Mo(NH$_{3}$)I$_{3}$(ads) on β-Mo$_{2}$N(001) (Mo/N-term.) by rev-vdW-DF2 (remark: close to its periodic image, so may depend on the cell's size; some starts fell apart, so it may be short-lived) -> shortest Mo_ads–Mo_surf distance 2.21 Å, shortest I–Mo bond length between adsorbate and surface 2.87 Å, longest molybdenum-iodine bond length in the adsorbate 2.92 Å, intramolecular Mo–N bond length of the adsorbed species 2.23 Å, intramolecular N–H bond length of the adsorbed species 1.03 Å